Relaxed structures from a DFT study of an O vacancy near the interface of amorphous La2O3 on amorphous HfO2

They can include metastable forms and reference structures, such as a clean host or a free molecule. Learned potentials proposed many of the starting structures, and made any amorphous part.

A periodic cell (Hf40La36O133, charge +1, net moment 1 μB), relaxed in r2SCAN:
209
Lattice="11 0 0 0 11 0 0 0 24.8596" pbc="T T T"
La 1.966 9.125 0.057
O 4.436 6.183 0.304
O 8.297 2.154 0.361
Hf 9.594 7.114 0.366
O 0.558 7.274 0.703
La 1.483 4.615 0.844
La 7.637 10.576 0.918
O 0.729 10.777 0.885
La 4.375 1.955 1.085
La 7.557 4.345 1.496
O 8.955 8.518 1.509
O 0.311 2.903 1.626
O 5.929 8.57 1.599
O 9.456 5.635 1.741
O 2.875 8.488 2.043
O 5.988 0.588 2.235
O 3.488 3.861 2.261
La 4.032 6.111 2.888
La 0.733 0.732 2.983
O 3.237 0.825 3.141
O 6.337 5.691 3.062
O 1.41 5.727 3.226
La 0.666 7.912 3.188
La 4.533 9.777 3.205
O 9.439 0.122 3.396
La 7.661 7.691 3.446
O 8.088 3.437 3.58
La 10.462 4.174 3.731
La 7.496 1.172 4.047
La 3.374 2.79 4.511
O 9.719 7.793 4.471
O 6.613 9.46 4.509
O 1.094 9.917 4.458
O 0.917 2.528 4.581
O 3.969 8.036 4.88
O 4.177 4.941 5.016
O 5.694 2.263 5.252
La 6.522 4.491 5.329
La 9.855 10.044 5.677
O 7.295 6.662 5.787
O 9.988 4.338 5.931
O 8.453 0.878 6.207
La 2.63 10.507 6.208
La 2.659 6.447 6.445
La 5.699 8.262 6.532
O 0.654 7.574 6.552
O 2.806 1.916 6.731
La 9.575 6.54 6.653
La 0.466 2.615 6.947
O 5.052 10.474 7.102
O 0.559 10.863 7.163
La 6.551 1.229 7.442
O 1.694 4.542 7.658
O 3.059 8.695 7.746
O 9.094 8.817 7.65
O 6.457 3.555 7.881
O 4.367 5.826 7.913
La 3.89 3.48 8.267
La 0.636 8.836 8.532
O 9.605 6.017 8.975
O 5.905 8.134 9.092
O 0.469 2.394 9.356
La 4.35 9.976 9.367
O 7.398 0.223 9.537
O 4.494 1.377 9.533
La 7.68 4.814 9.552
La 8.048 8.914 9.706
La 0.6 4.974 9.921
La 4.031 6.603 10.02
O 1.748 7.096 9.981
O 2.089 10.327 9.983
La 9.693 0.969 10.191
O 2.889 4.053 10.37
O 10.244 9.59 10.399
O 8.96 3.274 10.534
La 2.123 1.449 10.713
O 5.857 4.133 11.114
La 6.162 1.801 11.299
O 3.93 8.587 11.564
O 7.853 5.937 11.738
La 1.33 8.851 11.765
O 8.368 1.149 12.159
O 0.093 1.349 12.207
O 10.816 7.089 12.336
O 7.638 9.525 12.331
O 3.869 1.648 12.352
O 0.934 4.641 12.41
O 4.413 5.906 12.37
La 3.155 3.915 12.778
Hf 6.364 5.163 12.828
La 9.598 3.236 12.861
La 8.692 7.661 13.081
O 2.046 10.726 13.211
O 7.186 3.309 13.327
Hf 4.242 7.72 13.341
O 6.029 0.771 13.606
O 2.235 7.491 13.583
Hf 8.032 10.947 13.643
O 6.241 7.205 13.672
Hf 0.748 6.163 13.81
Hf 3.874 0.387 13.993
Hf 0.418 0.583 14.124
O 9.884 9.885 14.126
O 4.427 9.459 14.424
O 5.233 4.387 14.486
O 9.6 1.535 14.55
O 1.364 2.276 14.61
O 10.594 4.554 14.712
O 7.905 5.833 14.813
O 2.395 5.029 14.875
Hf 6.29 2.463 14.95
O 10.321 7.238 15.012
O 4.193 2.015 15.063
O 7.659 8.984 15.429
O 4.466 7.075 15.486
O 7.503 0.786 15.671
Hf 6.574 7.129 15.743
O 2.732 10.889 15.906
Hf 1.132 3.706 15.952
O 8.072 3.339 16.052
Hf 4.128 4.893 16.119
Hf 9.388 5.425 16.134
Hf 9.727 8.921 16.055
O 0.003 0.04 16.196
Hf 3.975 9.114 16.412
O 5.139 0.038 16.487
Hf 9.302 1.449 16.656
O 5.455 3.025 16.87
O 2.904 3.438 16.884
O 0.405 5.668 16.883
O 8.679 7.19 17.027
Hf 6.85 10.273 17.04
Hf 3.779 1.538 17.169
O 10.702 2.909 17.17
O 5.938 5.58 17.191
O 2.249 8.385 17.173
O 5.778 8.46 17.228
O 8.852 10.45 17.427
Hf 1.462 10.351 17.546
O 3.338 6.042 17.63
O 10.864 8.923 17.727
Hf 7.116 3.66 17.86
O 8.768 4.877 18.038
O 1.866 1.379 18.069
O 7.92 1.822 18.203
Hf 1.436 6.635 18.272
O 3.507 10.325 18.268
Hf 4.845 6.278 18.945
O 1.407 4.548 19.046
O 6.269 10.349 18.988
O 4.632 1.718 19.142
O 10.135 1.052 19.153
Hf 0.598 2.648 19.163
Hf 8.864 6.518 19.165
O 8.492 8.516 19.215
Hf 9.867 10.018 19.324
O 6.85 6.54 19.592
O 10.848 6.968 19.637
O 0.946 10.281 19.56
O 4.47 4.594 19.843
O 7.05 3.433 19.866
Hf 4.487 10.817 19.943
O 2.701 6.685 20.076
O 4.796 7.96 20.073
Hf 6.7 8.651 20.139
Hf 8.446 1.854 20.347
O 9.957 3.301 20.312
Hf 5.279 2.86 20.787
Hf 2.462 4.723 20.833
O 8.471 10.742 20.797
O 1.721 2.664 20.868
O 9.077 5.839 21.241
O 3.176 9.685 21.16
O 10.351 9.161 21.266
O 5.746 9.96 21.412
Hf 1.251 9.979 21.48
O 6.718 1.695 21.643
O 4.139 1.085 21.655
O 0.692 5.261 21.651
Hf 10.834 7.068 21.791
Hf 3.651 7.686 21.832
O 7.581 7.947 21.783
O 3.769 3.535 22.028
Hf 10.163 4 22.249
O 6.203 4.263 22.334
O 9.095 2.183 22.417
O 1.548 8.139 22.406
O 3.07 5.885 22.548
Hf 7.432 5.971 22.534
Hf 8.595 9.549 22.541
O 1.114 0.475 22.694
O 5.444 6.71 22.712
Hf 2.483 2.073 22.83
Hf 5.013 10.746 23.119
O 9.681 7.903 23.315
O 0.653 3.162 23.413
Hf 7.284 2.59 23.492
O 8.529 4.442 23.477
Hf 4.543 4.807 23.61
O 4.133 8.846 23.649
O 6.738 9.445 23.846
O 9.187 10.638 24.007
O 3.39 0.617 24.134
O 6.096 1.005 24.191
O 3.116 3.411 24.375
O 7.442 6.638 24.506
La 10.509 1.446 24.581
Hf 5.694 7.763 24.655
O 5.876 3.642 24.782

A periodic cell (Hf40La36O133, charge +1, net moment 1 μB), relaxed in r2SCAN:
209
Lattice="11 0 0 0 11 0 0 0 24.8596" pbc="T T T"
La 1.982 9.124 0.054
O 4.463 6.188 0.313
O 8.321 2.159 0.358
Hf 9.602 7.115 0.365
O 0.573 7.264 0.687
La 1.488 4.619 0.832
La 7.662 10.585 0.926
O 0.738 10.773 0.892
La 4.391 1.966 1.084
La 7.566 4.347 1.499
O 8.993 8.518 1.528
O 0.325 2.903 1.626
O 5.953 8.578 1.606
O 9.469 5.636 1.744
O 2.884 8.482 2.04
O 5.996 0.594 2.234
O 3.495 3.86 2.268
La 4.031 6.118 2.891
La 0.729 0.733 2.987
O 6.341 5.698 3.066
O 3.235 0.819 3.179
O 1.409 5.736 3.224
La 0.647 7.914 3.161
La 4.54 9.777 3.197
O 9.427 0.124 3.403
La 7.667 7.691 3.454
O 8.082 3.433 3.582
La 10.463 4.182 3.728
La 7.478 1.173 4.069
La 3.358 2.806 4.514
O 9.727 7.774 4.488
O 6.618 9.466 4.511
O 1.078 9.904 4.458
O 0.903 2.53 4.589
O 3.976 8.044 4.873
O 4.168 4.949 5.024
O 5.682 2.267 5.276
La 6.518 4.499 5.33
La 9.849 10.04 5.665
O 7.287 6.676 5.794
O 9.967 4.34 5.927
O 8.448 0.876 6.228
La 2.64 10.55 6.184
La 2.649 6.472 6.456
La 5.687 8.28 6.525
O 0.632 7.545 6.616
La 9.555 6.527 6.688
O 2.778 1.932 6.751
La 0.419 2.631 6.958
O 5.081 10.5 7.11
O 0.556 10.892 7.142
La 6.562 1.249 7.478
O 1.673 4.549 7.657
O 3.052 8.761 7.713
O 9.119 8.81 7.652
O 6.446 3.599 7.847
O 4.357 5.849 7.91
La 3.889 3.495 8.231
La 0.639 8.905 8.512
O 9.522 5.918 9.025
O 5.886 8.118 9.098
O 0.29 2.461 9.389
La 4.357 10.028 9.375
O 4.533 1.421 9.502
O 7.337 0.151 9.599
La 7.59 4.754 9.58
La 8.029 8.884 9.693
La 0.641 5.038 9.917
O 1.788 7.11 9.926
La 4.079 6.632 10.024
O 2.087 10.382 9.97
La 9.619 0.916 10.269
O 2.856 4.017 10.324
O 10.235 9.56 10.418
O 8.453 2.954 10.569
La 2.049 1.514 10.661
O 5.771 4.16 11.172
La 6.19 1.804 11.325
O 3.932 8.604 11.546
La 1.37 8.801 11.723
O 8.047 5.584 11.946
O 0.012 1.432 12.177
O 7.516 9.295 12.214
O 3.788 1.637 12.296
O 10.864 7.037 12.297
O 8.399 1.008 12.431
O 0.962 4.614 12.401
O 4.418 5.953 12.377
La 3.205 3.926 12.719
La 9.427 3.286 12.878
Hf 6.328 5.13 12.914
La 8.744 7.517 13.063
O 1.907 10.612 13.203
O 7.088 3.216 13.37
Hf 4.276 7.773 13.353
O 5.917 0.703 13.617
O 2.283 7.452 13.571
Hf 7.732 10.646 13.624
O 6.269 7.168 13.664
Hf 0.796 6.14 13.81
Hf 0.271 0.527 13.991
Hf 3.648 0.49 13.993
O 9.766 9.98 14.074
O 1.76 1.974 14.395
O 4.349 9.564 14.385
O 5.219 4.428 14.537
O 10.595 4.608 14.682
O 10.18 2.037 14.85
O 2.328 4.886 14.85
O 7.927 5.819 14.859
Hf 6.288 2.332 15.01
O 10.349 7.309 14.961
O 4.238 2.057 15.081
O 7.649 9.002 15.367
O 4.487 7.198 15.483
O 7.703 0.762 15.551
Hf 1.026 3.355 15.612
Hf 6.576 7.106 15.764
Hf 9.764 8.981 16.032
O 2.8 10.916 15.975
O 8.033 3.272 16.093
Hf 4.026 4.749 16.148
O 0.046 10.897 16.115
Hf 9.461 5.489 16.177
Hf 4.025 9.153 16.389
O 5.269 0.169 16.505
Hf 9.352 1.501 16.757
O 2.725 3.319 16.814
O 5.37 3.072 16.929
O 0.345 5.827 16.916
O 8.681 7.239 17.019
Hf 6.9 10.298 17.071
Hf 3.775 1.527 17.204
O 10.775 2.988 17.199
O 5.92 5.585 17.188
O 2.323 8.402 17.182
O 5.834 8.508 17.227
O 8.891 10.439 17.423
Hf 1.487 10.323 17.549
O 3.334 5.996 17.599
O 10.896 8.902 17.734
Hf 7.083 3.705 17.85
O 8.757 4.899 18.029
O 1.869 1.324 18.118
O 7.851 1.803 18.193
Hf 1.442 6.656 18.27
O 3.573 10.343 18.27
Hf 4.837 6.292 18.926
O 10.14 1.078 18.977
O 6.315 10.361 19.012
Hf 0.667 2.705 19.113
O 1.437 4.606 19.07
O 4.638 1.728 19.171
Hf 8.888 6.538 19.167
O 8.521 8.533 19.232
Hf 9.894 10.033 19.315
O 6.862 6.556 19.57
O 0.954 10.287 19.572
O 10.865 6.989 19.669
O 4.5 4.607 19.837
O 7.078 3.455 19.856
Hf 4.526 10.825 19.958
O 2.759 6.701 20.082
O 4.815 7.984 20.06
Hf 6.718 8.644 20.139
Hf 8.464 1.874 20.321
O 10.009 3.271 20.298
Hf 5.306 2.877 20.789
Hf 2.49 4.747 20.849
O 8.548 10.798 20.79
O 1.766 2.695 20.864
O 9.093 5.829 21.233
O 3.205 9.703 21.175
O 10.37 9.177 21.282
O 5.791 9.965 21.429
Hf 1.273 9.987 21.486
O 6.753 1.712 21.627
O 4.173 1.096 21.676
O 0.718 5.279 21.668
Hf 10.848 7.081 21.801
Hf 3.679 7.696 21.829
O 7.612 7.952 21.781
O 3.805 3.554 22.036
Hf 10.188 4.005 22.239
O 6.236 4.274 22.341
O 9.116 2.199 22.411
O 1.571 8.146 22.406
Hf 7.462 5.978 22.541
Hf 8.614 9.568 22.534
O 3.095 5.903 22.564
O 1.138 0.492 22.691
O 5.472 6.721 22.714
Hf 2.511 2.087 22.821
Hf 5.032 10.749 23.131
O 9.687 7.918 23.322
O 0.673 3.175 23.414
Hf 7.313 2.597 23.486
O 8.559 4.449 23.482
Hf 4.57 4.818 23.616
O 4.154 8.851 23.662
O 6.763 9.448 23.859
O 9.205 10.646 24.006
O 3.409 0.624 24.146
O 6.122 1.012 24.185
O 3.136 3.421 24.375
O 7.463 6.64 24.517
La 10.532 1.453 24.574
Hf 5.716 7.771 24.661
O 5.895 3.644 24.785

A periodic cell (Hf40La36O133), relaxed in r2SCAN:
209
Lattice="11 0 0 0 11 0 0 0 24.8596" pbc="T T T"
La 1.959 9.158 0.035
O 4.45 6.161 0.306
Hf 9.631 7.082 0.284
O 8.279 2.165 0.381
La 1.23 4.715 0.528
O 0.58 7.303 0.707
La 7.636 10.528 0.926
O 0.688 10.782 0.872
La 4.401 1.929 1.097
La 7.571 4.348 1.459
O 8.93 8.466 1.477
O 0.342 2.927 1.568
O 9.575 5.527 1.607
O 5.936 8.556 1.587
O 2.868 8.537 2.022
O 6.016 0.556 2.262
O 3.872 3.752 2.401
La 4.035 5.997 2.835
La 0.774 0.727 2.971
O 6.39 5.713 3.068
O 3.253 0.786 3.168
O 1.485 5.71 3.182
La 0.721 7.897 3.164
La 4.551 9.747 3.207
O 9.475 0.109 3.397
La 7.696 7.694 3.428
O 8.132 3.451 3.548
La 10.558 4.176 3.661
La 7.552 1.194 4.023
O 9.763 7.747 4.446
O 1.097 9.91 4.448
La 3.456 2.747 4.541
O 6.646 9.426 4.526
O 0.98 2.521 4.553
O 3.941 8.129 4.957
O 4.21 4.951 5.051
O 5.766 2.253 5.282
La 6.564 4.504 5.273
La 9.882 10.02 5.661
O 7.331 6.64 5.809
O 10.058 4.332 5.883
O 8.495 0.871 6.193
La 2.654 10.444 6.197
La 2.696 6.435 6.45
O 0.691 7.573 6.549
La 5.739 8.257 6.535
La 9.62 6.51 6.63
O 2.837 1.884 6.754
La 0.503 2.599 6.916
O 5.077 10.457 7.12
O 0.582 10.825 7.152
La 6.589 1.216 7.426
O 9.109 8.799 7.645
O 1.714 4.526 7.661
O 3.075 8.671 7.793
O 6.478 3.517 7.945
O 4.382 5.807 7.943
La 3.917 3.462 8.278
La 0.65 8.822 8.536
O 9.625 5.996 8.956
O 5.925 8.124 9.106
O 0.478 2.372 9.335
La 4.366 9.965 9.373
O 7.421 0.219 9.536
O 4.493 1.362 9.558
La 7.691 4.816 9.557
La 8.066 8.911 9.697
La 0.599 4.94 9.913
La 4.025 6.602 10.028
O 1.742 7.077 9.999
O 2.098 10.314 9.994
La 9.701 0.975 10.197
O 2.889 4.021 10.382
O 10.253 9.595 10.4
O 9.021 3.308 10.545
La 2.134 1.44 10.706
O 5.864 4.127 11.122
La 6.154 1.797 11.302
O 3.932 8.582 11.575
O 7.845 5.946 11.738
La 1.328 8.848 11.771
O 8.364 1.16 12.157
O 0.098 1.351 12.211
O 10.809 7.093 12.347
O 7.642 9.534 12.332
O 3.865 1.643 12.362
O 0.932 4.643 12.415
O 4.409 5.897 12.377
La 3.147 3.906 12.792
Hf 6.364 5.161 12.835
La 9.603 3.239 12.871
La 8.685 7.667 13.085
O 2.043 10.722 13.219
O 7.186 3.308 13.335
Hf 4.238 7.712 13.349
O 6.028 0.768 13.609
O 2.23 7.49 13.591
Hf 8.034 10.955 13.646
O 6.237 7.204 13.677
Hf 0.743 6.162 13.817
Hf 3.874 0.38 14.002
Hf 0.418 0.584 14.131
O 9.883 9.883 14.125
O 4.424 9.451 14.43
O 5.229 4.385 14.491
O 9.592 1.527 14.552
O 1.354 2.282 14.618
O 10.591 4.555 14.717
O 7.9 5.826 14.807
O 2.39 5.029 14.881
Hf 6.287 2.463 14.957
O 10.315 7.236 15.016
O 4.19 2.011 15.067
O 7.65 8.988 15.422
O 4.463 7.068 15.489
O 7.495 0.788 15.674
Hf 6.575 7.127 15.75
O 2.725 10.882 15.906
Hf 1.128 3.709 15.969
O 8.067 3.342 16.057
Hf 4.127 4.895 16.127
Hf 9.379 5.425 16.138
Hf 9.717 8.92 16.056
O 10.997 0.038 16.196
Hf 3.965 9.105 16.419
O 5.13 0.035 16.488
Hf 9.294 1.448 16.667
O 5.453 3.025 16.876
O 2.906 3.436 16.883
O 0.397 5.664 16.883
O 8.656 7.19 17.013
Hf 6.84 10.27 17.045
Hf 3.772 1.535 17.178
O 10.69 2.91 17.168
O 5.935 5.579 17.198
O 2.239 8.379 17.178
O 5.772 8.459 17.222
O 8.841 10.445 17.423
Hf 1.454 10.347 17.547
O 3.337 6.041 17.634
O 10.854 8.923 17.724
Hf 7.11 3.663 17.87
O 8.761 4.881 18.042
O 1.858 1.377 18.057
O 7.908 1.822 18.202
Hf 1.422 6.618 18.289
O 3.5 10.316 18.27
O 1.415 4.53 19.028
Hf 4.833 6.266 18.964
O 6.26 10.329 18.991
O 10.127 1.051 19.131
O 4.623 1.701 19.143
Hf 0.582 2.643 19.174
Hf 8.876 6.513 19.186
O 8.48 8.508 19.209
Hf 9.858 10.013 19.323
O 6.838 6.53 19.614
O 10.845 6.949 19.631
O 0.942 10.287 19.557
O 4.458 4.573 19.844
O 7.04 3.429 19.872
Hf 4.482 10.801 19.949
O 2.713 6.663 20.081
O 4.787 7.961 20.077
Hf 6.698 8.632 20.154
O 9.954 3.307 20.311
Hf 8.451 1.862 20.356
Hf 5.266 2.851 20.799
Hf 2.44 4.703 20.837
O 8.471 10.754 20.776
O 1.712 2.638 20.865
O 9.05 5.827 21.229
O 10.338 9.155 21.242
O 3.167 9.672 21.169
O 5.75 9.954 21.416
Hf 1.232 9.959 21.475
O 6.712 1.678 21.64
O 0.672 5.248 21.589
O 4.132 1.073 21.66
Hf 3.634 7.664 21.839
O 7.605 7.94 21.795
Hf 10.814 7.049 21.885
O 3.737 3.515 22.037
Hf 10.129 4.053 22.278
O 6.141 4.243 22.31
O 9.096 2.187 22.412
O 1.546 8.126 22.416
Hf 7.4 5.939 22.51
Hf 8.582 9.578 22.532
O 3.036 5.867 22.574
O 1.09 0.462 22.687
O 5.423 6.7 22.696
Hf 2.473 2.052 22.839
Hf 5 10.723 23.124
O 0.638 3.179 23.413
O 9.748 8.098 23.366
Hf 7.274 2.556 23.489
O 8.416 4.382 23.453
Hf 4.52 4.774 23.622
O 4.126 8.826 23.651
O 6.718 9.428 23.841
O 9.084 10.741 23.976
O 3.362 0.59 24.123
O 6.072 0.975 24.207
O 3.084 3.414 24.403
O 7.452 6.634 24.47
La 10.485 1.45 24.579
Hf 5.702 7.749 24.644
O 5.869 3.619 24.762

A periodic cell (Hf40La36O133, charge +2), relaxed in r2SCAN:
209
Lattice="11 0 0 0 11 0 0 0 24.8596" pbc="T T T"
La 1.94 9.029 0.103
O 8.345 2.122 0.316
O 4.453 6.173 0.326
Hf 9.547 7.064 0.495
O 0.531 7.195 0.733
La 1.568 4.562 0.906
O 0.698 10.714 0.866
La 7.714 10.584 0.955
La 4.404 1.96 1.089
O 0.351 2.85 1.612
La 7.52 4.312 1.567
O 8.939 8.544 1.554
O 5.917 8.551 1.67
O 9.42 5.622 1.849
O 2.86 8.44 2.079
O 6.011 0.579 2.201
O 3.498 3.844 2.269
La 4.04 6.127 2.946
La 0.717 0.698 2.964
O 3.239 0.826 3.127
O 6.331 5.671 3.106
La 4.523 9.777 3.211
O 1.418 5.675 3.288
La 0.679 7.862 3.285
O 9.396 0.128 3.373
La 7.631 7.694 3.501
O 8.055 3.389 3.616
La 10.443 4.114 3.751
La 7.441 1.128 4.104
La 3.338 2.787 4.52
O 9.701 7.807 4.508
O 6.582 9.485 4.534
O 1.092 9.906 4.47
O 0.885 2.47 4.599
O 3.972 7.983 4.852
O 4.159 4.916 5.048
O 5.648 2.244 5.291
La 6.506 4.472 5.375
La 9.851 10.051 5.683
O 7.275 6.668 5.819
O 9.967 4.332 5.933
O 8.45 0.874 6.247
La 2.637 10.553 6.217
La 2.639 6.438 6.468
O 0.637 7.553 6.558
La 5.65 8.255 6.557
La 9.552 6.527 6.687
O 2.766 1.926 6.768
La 0.411 2.615 6.974
O 5.075 10.486 7.127
O 0.556 10.885 7.164
La 6.556 1.231 7.503
O 1.665 4.544 7.666
O 3.063 8.737 7.714
O 9.142 8.808 7.654
O 6.448 3.587 7.846
O 4.372 5.842 7.911
La 3.892 3.487 8.234
La 0.641 8.88 8.508
O 9.518 5.933 9.025
O 5.888 8.107 9.105
O 0.281 2.458 9.392
La 4.363 10.021 9.397
O 4.543 1.418 9.499
O 7.336 0.138 9.606
La 7.588 4.756 9.578
La 8.039 8.87 9.69
La 0.635 5.032 9.921
O 1.785 7.1 9.918
La 4.079 6.624 10.024
O 2.089 10.375 9.96
La 9.616 0.908 10.268
O 2.853 4.005 10.321
O 10.241 9.554 10.415
La 2.046 1.511 10.649
O 8.447 2.951 10.568
O 5.761 4.171 11.164
La 6.189 1.805 11.32
O 3.93 8.607 11.545
La 1.368 8.805 11.716
O 8.046 5.576 11.95
O 0.015 1.432 12.168
O 7.524 9.292 12.207
O 3.788 1.628 12.29
O 10.864 7.034 12.286
O 8.404 1.012 12.437
O 0.975 4.615 12.395
O 4.41 5.958 12.383
La 3.212 3.921 12.707
La 9.41 3.289 12.87
Hf 6.319 5.134 12.91
La 8.744 7.514 13.053
O 1.902 10.602 13.212
O 7.069 3.212 13.351
Hf 4.272 7.781 13.353
O 5.917 0.699 13.615
O 2.28 7.462 13.569
Hf 7.73 10.643 13.618
O 6.265 7.173 13.66
Hf 0.805 6.141 13.79
Hf 0.268 0.53 13.976
Hf 3.637 0.498 13.989
O 9.767 9.983 14.079
O 1.772 1.966 14.383
O 4.34 9.574 14.392
O 5.221 4.435 14.547
O 10.6 4.618 14.665
O 10.196 2.051 14.842
O 2.335 4.883 14.843
O 7.924 5.824 14.859
Hf 6.291 2.325 14.995
O 10.349 7.314 14.953
O 4.239 2.052 15.088
O 7.639 9.006 15.364
O 7.709 0.746 15.549
O 4.483 7.21 15.484
Hf 1.029 3.356 15.584
Hf 6.568 7.109 15.755
O 8.011 3.247 16.049
Hf 9.77 8.996 16.027
O 2.805 10.93 16.004
Hf 4.017 4.753 16.149
Hf 9.493 5.542 16.143
O 0.049 10.925 16.119
Hf 4.034 9.168 16.393
O 5.273 0.164 16.525
Hf 9.379 1.493 16.74
O 2.708 3.32 16.825
O 5.353 3.079 16.929
O 0.373 5.853 16.901
O 8.693 7.27 17.007
Hf 6.914 10.286 17.053
Hf 3.79 1.535 17.211
O 10.795 3.002 17.186
O 5.909 5.594 17.196
O 2.337 8.429 17.2
O 5.835 8.5 17.235
O 8.894 10.438 17.43
O 3.33 6.012 17.604
Hf 1.494 10.348 17.565
O 10.912 8.925 17.722
Hf 7.077 3.738 17.783
O 8.766 4.909 17.97
O 1.902 1.329 18.168
O 7.871 1.827 18.169
Hf 1.449 6.7 18.255
O 3.584 10.361 18.318
O 10.2 1.073 18.918
Hf 4.815 6.334 18.933
O 6.315 10.331 19.01
Hf 0.704 2.738 19.074
O 1.42 4.67 19.111
Hf 8.87 6.523 19.131
O 4.667 1.74 19.186
O 8.54 8.535 19.227
Hf 9.914 10.032 19.321
O 6.851 6.602 19.542
O 10.842 7.041 19.624
O 0.974 10.23 19.607
O 7.059 3.519 19.787
O 4.471 4.662 19.857
Hf 4.568 10.851 19.973
O 2.746 6.757 20.098
O 4.819 8.037 20.107
Hf 6.742 8.63 20.112
Hf 8.451 1.934 20.212
O 10.02 3.276 20.232
O 8.505 10.896 20.639
Hf 5.331 2.934 20.778
O 1.736 2.787 20.896
Hf 2.472 4.814 20.889
O 9.095 5.777 21.129
O 3.273 9.787 21.312
O 10.3 9.254 21.401
Hf 1.269 10.014 21.529
O 5.981 10.04 21.492
O 6.814 1.782 21.569
O 4.22 1.146 21.687
Hf 10.791 7.162 21.699
O 0.689 5.371 21.822
O 7.77 8.053 21.794
Hf 3.695 7.724 21.865
O 3.835 3.605 22.032
Hf 10.221 3.931 22.16
O 9.159 2.157 22.382
O 6.34 4.323 22.373
O 1.538 8.16 22.389
Hf 8.196 9.905 22.419
O 3.146 5.939 22.583
Hf 7.642 6.083 22.641
O 1.148 0.556 22.675
O 5.57 6.771 22.738
Hf 2.53 2.141 22.827
Hf 4.941 10.747 23.149
O 9.642 7.068 23.314
O 0.683 3.183 23.426
Hf 7.344 2.629 23.462
O 8.723 4.458 23.467
Hf 4.649 4.842 23.603
O 4.116 8.824 23.701
O 6.679 9.472 23.916
O 9.212 10.497 23.921
O 6.146 1.017 24.07
O 3.388 0.653 24.161
O 3.18 3.439 24.369
La 10.541 1.403 24.526
O 7.422 6.598 24.668
Hf 5.691 7.753 24.724
O 5.928 3.634 24.787
